{"formula": "RhKCs₂Cl₆", "sg": "Fm3̄m, no. 225", "xc": "rSCAN", "remark": "doubtful: it includes the strain energy of another functional's geometry", "formation energy from the elements [eV atom⁻¹]": -1.7}
{"formula": "ordered Hf₀.₅ZrTi₀.₅N", "sg": "Amm2, no. 38", "xc": "AM05", "remark": "doubtful: it includes the strain energy of another functional's geometry", "formation energy from the elements [eV atom⁻¹]": -1.3}